DFT results

When MnTiSe4 (P2/m) is calculated with r²SCAN+rVV10, the nearest-neighbour bond length d(Mn–Se) is 2.49 Å and the nearest-neighbour bond length d(Ti–Se) is 2.53 Å.